First-principles data

Calculations on an N atom (in C9H27N3Sn; bonded to 2 C and Sn) of reacted Sn(iPr)(NMe2)3 (turned into C9H27N3Sn (with H2 from the slab, on O)) on α-cristobalite SiO<sub>2</sub>(101) slab with single (Q3) silanols at a coverage of 4.9 nm⁻² (0.61 nm⁻² coverage) with r²SCAN+rVV10 (remark: other products may be lower) yield a shortest N-C bond distance of 1.44 Å, a longest N–C bond of 1.45 Å, a r(N-Sn) of 2.08 Å and a z − z(top heavy atom of the adsorbate-free surface) of 4.0 Å.